Task: estimate the HISS result for In6AlAs2Sb5 (space group Cm).
Answer: calculated HOMO-LUMO gap 0.106 eV

Q: What does HSE06 give for Sn_{In} (site 2 of 5) in In5AlAs4Sb2 (space group P3m1) (1 out of 15)?
A: The calculated HOMO-LUMO gap is 0.000 eV.

Task: estimate the GW (G₀W₀@r²SCAN) result for Sn_{In} in CsPbInCl6 (space group P312) (doped with 25% tin).
Answer: calculated HOMO-LUMO gap 2.326 eV

Task: estimate the rev-vdW-DF2 result for P_{N} (site 3 of 6) in Sc4In3AlN8 (space group Pmm2) (1 out of 16).
Answer: calculated HOMO-LUMO gap 0.073 eV

Q: What does DSH give for V_{Cl}⁰ (site 1 of 2) in LiAg2BiCl6 (space group R3) (30-atom supercell)?
A: The calculated HOMO-LUMO gap is 2.065 eV, the net spin magnetic moment per cell is 1 μ_B and the largest local magnetic moment (spin contribution) is 0.401 μ_B.

Task: estimate the optB88-vdW result for Se_{Ge}⁰ (site 2 of 3) in Ge3Sb2Se2Te4 (space group Cm) (33-atom supercell).
Answer: calculated HOMO-LUMO gap 0.000 eV

Q: What does DD-RSH-CAM give for Te_{Br} (5-fold site) in CsBeBr3 (space group C2/m) (1 out of 24)?
A: The calculated HOMO-LUMO gap is 3.411 eV, the net spin magnetic moment per cell is 1 μ_B and the largest local magnetic moment (spin contribution) is 0.621 μ_B.

Task: estimate the PBEsol result for Cl_{S} in roquesite (CuInS2) (1 out of 16).
Answer: calculated HOMO-LUMO gap 0.000 eV

Q: What does HSE06 give for Te_{As} (site 3 of 7) in In6GaAs7 (space group Cm) (1 out of 21)?
A: The calculated HOMO-LUMO gap is 0.000 eV.

Q: What does TPSS give for Hg_{As}⁰ in Hg2SnGeAs4 (space group I-4) (32-atom supercell)?
A: The calculated HOMO-LUMO gap is 0.000 eV.

Task: estimate the GW (G₀W₀@r²SCAN) result for Cl_{O} in Cs3TeO4F (space group P-43m) (1 out of 16).
Answer: calculated HOMO-LUMO gap 3.241 eV

Q: What does HSE06 give for LaGaSbBi (space group P2_1)?
A: The calculated HOMO-LUMO gap is 0.000 eV.

Task: estimate the PBEsol result for Ga_{Sb}⁰ (site 2 of 2) in Ga5P2AsSb2 (space group C2) (30-atom supercell).
Answer: calculated HOMO-LUMO gap 0.000 eV

Task: estimate the PBE0 result for Te_{Se} (site 3 of 3) in orthorhombic Cu2CdGeSe4 (1 out of 16).
Answer: calculated HOMO-LUMO gap 1.592 eV

Q: What does r2SCAN give for Ge_{Al} (site 2 of 4) in In3GaAl4P8 (space group P3m1) (1 out of 12)?
A: The calculated HOMO-LUMO gap is 0.000 eV.

Task: estimate the PBEsol result for V_{W}⁰ in Mg2CoWO6 (space group R3) (40-atom supercell).
Answer: calculated HOMO-LUMO gap 0.000 eV

Q: What does PBEsol give for Au_{Mg} in MgHfN2 (space group I4_1/amd) (1 out of 8)?
A: The calculated HOMO-LUMO gap is 0.000 eV.

Q: What does HSE06 give for Ca3C3Cl2 (space group Cmcm)?
A: The calculated HOMO-LUMO gap is 2.021 eV.

Task: estimate the r2SCAN result for In_{Hg} (next to 2 Se and 2 Te) in CdHg2SeTe2 (space group C2) (1 out of 10).
Answer: calculated HOMO-LUMO gap 0.000 eV

Task: estimate the HSE12s result for Hf3ZrS5Te3 (space group Pm).
Answer: calculated HOMO-LUMO gap 0.000 eV

Q: What does LDA give for As_{S} in K2CuVS4 (space group Fddd) (1 out of 16)?
A: The calculated HOMO-LUMO gap is 0.180 eV.

Task: estimate the HSE06 result for Cd_{In} (site 1 of 7) in In7P4As3 (space group R3m) (1 out of 21).
Answer: calculated HOMO-LUMO gap 0.000 eV

Q: What does rVV10 give for InSiTe3 (space group P-31m)?
A: The calculated HOMO-LUMO gap is 0.127 eV.

Q: What does HSE06 give for Ga5Al2P3Sb4 (space group Cm)?
A: The calculated HOMO-LUMO gap is 0.194 eV and the calculated widest gap in the density of states around EF is 0.209 eV.

Q: What does r2SCAN give for As substituting for Sn in antiperovskite Sr3SnO (space group Pm-3m) (1 in 7)?
A: The calculated HOMO-LUMO gap is 0.000 eV.

Q: What does r2SCAN give for Ag substituting for Ga in zinc-blende GaSb (space group F-43m) (12.5% Ag)?
A: The calculated HOMO-LUMO gap is 0.000 eV.

Task: estimate the r²SCAN+D3(BJ) result for Cd_{In} in ordered In0.5Ga0.5P (space group R-3m) (1 out of 8) (remark: doubtful: the moment doesn't fit the electron count, so bands are partly filled on this k-mesh).
Answer: calculated HOMO-LUMO gap 0.000 eV

Q: What does PBEsol give for Mg_{In} in InSbSnS (space group R3m) (1 out of 8)?
A: The calculated HOMO-LUMO gap is 0.000 eV.

Task: estimate the HSE06 result for Bi_{Te} in stannite-type Cu2CdGeTe4 (1 out of 16).
Answer: calculated HOMO-LUMO gap 0.000 eV

Task: estimate the BEEF-vdW result for P_{O} (3-fold site) in Zn2SnO4 (space group Cmmm) (1 out of 16).
Answer: calculated HOMO-LUMO gap 0.000 eV

Q: What does LDA give for Sb substituting for Se (site 2 of 8) in Hf2ZrSnSe8 (space group P3m1) (1 in 24)?
A: The calculated HOMO-LUMO gap is 0.000 eV.

Task: estimate the HSE06 result for Sb_{Sc}⁰ in Sc2CrSbO8 (space group Cmmm) (24-atom supercell).
Answer: calculated HOMO-LUMO gap 2.110 eV, net spin magnetic moment per cell 4 μ_B and largest local magnetic moment (spin contribution) 1.860 μ_B